Computed values

Ti15MoN17Br15 (P4mm, No. 99)
functional: DFT (r2SCAN)
shear modulus: 19 GPa
Young's modulus: 45 GPa

Re7Os2Pt (Amm2)
functional: DFT (r2SCAN)
shear modulus: 216 GPa
Young's modulus: 548 GPa

ScIn3Ga6O12N2 (P3m1)
functional: DFT (r2SCAN)
shear modulus: 86 GPa
Young's modulus: 226 GPa

Fe5RhO9 (P3c1)
functional: DFT (r2SCAN)
shear modulus: 80 GPa
Young's modulus: 214 GPa

K2BiNi3O8 (P21/c, No. 14)
functional: r²SCAN+U
shear modulus: 31 GPa
Young's modulus: 82 GPa

Ge2TeSe (R3m)
functional: r²SCAN+rVV10
shear modulus: 27 GPa
Young's modulus: 65 GPa

Li2CuAs (F-43m, No. 216)
functional: DFT (r2SCAN)
shear modulus: 46 GPa
Young's modulus: 112 GPa

LiCuO2 (R-3m, No. 166)
functional: r²SCAN+U
shear modulus: 82 GPa
Young's modulus: 204 GPa

LaInP2S6 (P21, No. 4)
functional: DFT (r2SCAN)
shear modulus: 12 GPa
Young's modulus: 31 GPa

TiV3B4 (Pmm2, No. 25)
functional: DFT (PBEsol)
shear modulus: 232 GPa
Young's modulus: 541 GPa

SnOF2 (C2/c, No. 15)
functional: DFT (r2SCAN)
shear modulus: 42 GPa
Young's modulus: 94 GPa

Cs2BaW2O8 (C2/c)
functional: DFT (r2SCAN)
shear modulus: 15 GPa
Young's modulus: 40 GPa

PdAu3Sb4 (P-3m1)
functional: DFT (r2SCAN)
shear modulus: 20 GPa
Young's modulus: 55 GPa

Li6VSe4Br3 (R3, No. 146)
functional: DFT (r2SCAN)
shear modulus: 8 GPa
Young's modulus: 23 GPa

Y2ScCu15 (P6/mmm, No. 191)
functional: DFT (r2SCAN)
shear modulus: 49 GPa
Young's modulus: 131 GPa

LiAgCl2 (Fd-3m, No. 227)
functional: r²SCAN+rVV10
shear modulus: 14 GPa
Young's modulus: 37 GPa